Calculated properties

a single Ag adatom on Ir(110)
functional: DFT (PBEsol)
closest Ir separation at the energetically most favourable adsorption site: 2.73 Å
vertical adatom height in the most favourable adsorption site, referenced to the clean surface's outermost atom: 1.47 Å
Bader charge at the preferred adsorption site: 0.11 e
abs(μ_spin) on the adatom (Hirshfeld, lowest site): 0.00 μ_B